Simulation summary

Calculations on the ordered Hf0.5Zr1.5Se3(010) surface in C2/m with r2SCAN meta-GGA yield a surface energy of 0.5 J/m².
With r2SCAN meta-GGA, we obtain for the HgSbP(112) surface in I212121 (remark: perhaps lowered by a distortion) a surface energy of 0.3 J/m².
With r2SCAN meta-GGA, we obtain for the Al2CTe(110) surface in I-42d a surface energy of 1.1 J/m².
With r2SCAN meta-GGA, we obtain for the MnAu(110) surface in P4/mmm a surface energy of 1.2 J/m².
Calculations on the InAl2N3(010) surface in Cmc21 with r2SCAN meta-GGA yield a surface energy of 1.9 J/m².
Calculations on the BaSiTe3(111) surface in P-1 with r2SCAN+rVV10 yield a surface energy of 0.3 J/m².
With r2SCAN meta-GGA, we obtain for the (110) surface of Ta6Co16Ge7 in Fm-3m a surface energy of 2.2 J/m².
Calculations on the Rh2InSi(012) surface in Pmmn with r2SCAN meta-GGA yield a surface energy of 1.5 J/m².
Calculations on the Ta2NbRe(331) surface in Fm-3m with r2SCAN meta-GGA yield a surface energy of 3.0 J/m².
With r2SCAN meta-GGA, we obtain for the ZnBeO2(110) surface in Pna21 a surface energy of 1.3 J/m².
Calculations on the Au2ZnGa2(20-21) surface in P63/mmc with r2SCAN meta-GGA yield a surface energy of 0.7 J/m².
Calculations on the alpha-KAlH4(211) surface with r2SCAN meta-GGA (remark: perhaps lowered by a distortion) yield a surface energy of 0.2 J/m².
Calculations on the (021) surface of BaSeF in C2/m with r2SCAN+rVV10 yield a surface energy of 0.6 J/m².
Calculations on the MnNiAs(112) surface in Pnma with r2SCAN meta-GGA yield a surface energy of 1.0 J/m².
With r2SCAN meta-GGA, we obtain for the (210) surface of YPtSb in F-43m a surface energy of 1.3 J/m².
With r2SCAN meta-GGA, we obtain for the (100) surface of Li2CaSiS4 in I-42m a surface energy of 0.4 J/m².
With r2SCAN+rVV10, we obtain for the K3Cu3P2(0001) surface in R-3m a surface energy of 0.4 J/m².
With r2SCAN+rVV10, we obtain for the olivine-type Cd2GeO4(301) surface a surface energy of 1.0 J/m².
With r2SCAN meta-GGA, we obtain for the (100) surface of rock-salt GaN in Fm-3m a surface energy of 1.1 J/m².
Calculations on the Ca3PCl3 perovskite(210) surface with r2SCAN meta-GGA yield a surface energy of 0.6 J/m².
With r2SCAN+rVV10, we obtain for the CuScSe2(100) surface in C2/m a surface energy of 0.5 J/m².
With r2SCAN+rVV10, we obtain for the YSb3S6(201) surface in P21/m (remark: perhaps lowered by a distortion) a surface energy of 0.3 J/m².
With r2SCAN meta-GGA, we obtain for the zircon-type TaBO4(101) surface a surface energy of 1.0 J/m².
Calculations on the AgIn2AsSe2(001) surface in I-4m2 with r2SCAN+rVV10 yield a surface energy of 0.3 J/m².
With r2SCAN meta-GGA, we obtain for the Ti4Ni2As3(140) surface in Amm2 (non-spin-polarized) a surface energy of 1.6 J/m².
Calculations on the Zr2FeCo3(0001) surface in R-3m with r2SCAN meta-GGA yield a surface energy of 2.3 J/m².
With DFT (PBEsol), we obtain for the delta-Ni3Sb(100) surface (non-spin-polarized) a surface energy of 1.4 J/m².
With r2SCAN+rVV10, we obtain for the Li2CuSb(111) surface in F-43m (remark: may be polar) a surface energy of 0.7 J/m².
Calculations on the (10-1) surface of Cu2Al6O5(BO3)4 in Cm with r2SCAN meta-GGA yield a surface energy of 1.0 J/m².
With r2SCAN meta-GGA, we obtain for the LiFeAlH6(2-1-13) surface in R3 (non-spin-polarized) a surface energy of 0.4 J/m².
Calculations on the (101) surface of Ag2ZnSiTe4 in I-4 with r2SCAN meta-GGA yield a surface energy of 0.3 J/m².
Calculations on the NaDyTi2O6(210) surface in Pmn21 with r2SCAN+U yield a surface energy of 1.2 J/m².